Calculated properties

Mg₃CdS₄ [Pmn2₁, No. 31], Li-for-Mg substitution (Li_Mg)
functional: r2SCAN, against HSE06's band edges
dopant acceptor level above the valence-band top: 1.06 eV

MgHfI₃Cl₃ [R3, No. 146], S-for-Cl substitution (S_Cl)
functional: r2SCAN+rVV10, against HSE06's band edges
dopant acceptor level above the valence-band top: 1.08 eV
defect's deepest level, from the nearer band edge: 1.08 eV

NaDyMgSe₃ [P2₁/c, No. 14], As-for-Se substitution (As_Se)
functional: r2SCAN, against HSE06's band edges
remark: 4f levels left out
dopant acceptor level above the valence-band top: 0.77 eV
defect's deepest level, from the nearer band edge: 0.77 eV

B1 BaO, Cs-for-Ba substitution (Cs_Ba)
functional: r2SCAN, against HSE06's band edges
dopant acceptor level above the valence-band top: 0.59 eV
defect's deepest level, from the nearer band edge: 0.59 eV

Nowotny–Juza LiMgAs, Ge-for-As substitution (Ge_As)
functional: r2SCAN+rVV10, against HSE06's band edges
dopant acceptor level above the valence-band top: 0.75 eV
defect's deepest level, from the nearer band edge: 0.75 eV

BPH [P3̄m1, No. 164], Si-for-P substitution (Si_P)
functional: r2SCAN+rVV10, against HSE06's band edges
dopant acceptor level above the valence-band top: 0.98 eV
defect's deepest level, from the nearer band edge: 0.98 eV

Ba₄Al₆O₁₂Te [I4̄3m, No. 217], N-for-O substitution (N_O)
functional: r2SCAN, against HSE06's band edges
dopant acceptor level above the valence-band top: 1.18 eV
defect's deepest level, from the nearer band edge: 1.18 eV

YAgO₂ [R3̄m, No. 166], Sr-for-Y substitution (Sr_Y)
functional: r2SCAN, against HSE06's band edges
dopant acceptor level above the valence-band top: 0.52 eV
defect's deepest level, from the nearer band edge: 0.52 eV

Zn₃BeSe₄ [I4̄2m, No. 121], As-for-Se substitution (As_Se)
functional: r2SCAN+rVV10, against HSE06's band edges
dopant acceptor level above the valence-band top: 0.94 eV
defect's deepest level, from the nearer band edge: 0.94 eV

Ca₄In₇RhO₁₆ [Pm, No. 6], Cd-for-In substitution (Cd_In)
functional: r2SCAN, against HSE06's band edges
dopant acceptor level above the valence-band top: 0.68 eV
defect's deepest level, from the nearer band edge: 0.68 eV

Ca3SbBO3 [P63/mmc], N on O's site
functional: r2SCAN, against HSE06's band edges
dopant acceptor level above the valence-band top: 0.54 eV
defect's deepest level, from the nearer band edge: 0.54 eV

AgAuSc2O4 [Pmmn], N on O's site
functional: r2SCAN, against HSE06's band edges
dopant acceptor level above the valence-band top: 0.74 eV
defect's deepest level, from the nearer band edge: 0.74 eV

Ba₂GaNbO₆ [Fm3̄m, No. 225], K-for-Ba substitution (K_Ba)
functional: r2SCAN, against HSE06's band edges
dopant acceptor level above the valence-band top: 0.51 eV
defect's deepest level, from the nearer band edge: 0.51 eV

Ba₂PtTiO₆ [Fm3̄m, No. 225], K-for-Ba substitution (K_Ba)
functional: r2SCAN+rVV10, against HSE06's band edges
dopant acceptor level above the valence-band top: 0.28 eV
defect's deepest level, from the nearer band edge: 0.28 eV

HgZn7S8 [P3m1], P on S's site
functional: r2SCAN+rVV10, against HSE06's band edges
dopant acceptor level above the valence-band top: 0.69 eV
defect's deepest level, from the nearer band edge: 0.69 eV

Sr3PbS4 [R-3m], P on S's site
functional: r2SCAN, against HSE06's band edges
dopant acceptor level above the valence-band top: 0.77 eV
defect's deepest level, from the nearer band edge: 0.77 eV